Simulation summary

formula, space group, system, functional, remark, result
Rh2MgBaN2, #123, -, HSE06 hybrid DFT, -, mean atomic volume 18.2 Å³ per atom
ordered In0.5Ga0.5S, #140, -, r2SCAN meta-GGA, -, mass per unit volume 4.397 g/cm^3; mean nearest-neighbour distance 2.487 Å; lattice constant a 7.853 Å; cell parameter along the c axis 6.091 Å; mean distance d_avg of the 2 nearest atoms from the S site 2.301 Å
Rb2AuBr, R-3m, -, DFT-LDA, -, electron effective mass 0.38 mₑ
PtV, #221, on the lattice of VRu, WC, -, net spin moment 0.72 μ_B/atom
CdSiS3, R-3, on the lattice of ZnSiS3, rVV10, without LO-TO splitting, maximum zone-center phonon frequency (no LO-TO splitting) 451 cm-1
ordered Ba0.5Sr0.5HfO3, #146, +2.25% shear strain between [0001] and [11-20], HSE06 hybrid DFT, -, computed E_gap 6.08 eV
Fe4RuV, #216, on the lattice of TaRuFe4, AM05, doubtful, density of states N(E) averaged over approximately EF ± 0.2 eV 1.511 states/eV per atom; spin polarization near EF -18.99 %; max. atomic spin moment ms 2.030 μ_B
ScAlN2, Pmmn, -, HSE06 hybrid DFT, -, computed smallest direct gap 1.992 eV
HfAg3KSe4, #215, -, PET-OMat-S (machine-learned potential), -, formation energy per atom -0.76 eV per atom
LaRbKSbSe4, #10, -, r2SCAN meta-GGA, -, "lowest optical phonon frequency at Γ (imaginary shown as negative) -62.69 cm-1; mean high-frequency relative permittivity 6.567; n_avg (long-wavelength limit, mean over directions) 2.562"
ordered VS1.5Se0.5, #6, -, r2SCAN meta-GGA, doubtful: it includes the strain energy of another functional's geometry, formation energy per atom -0.98 eV per atom
Ir3Ge, #140, -, rSCAN, -, mean atomic volume 14.3 Å³ per atom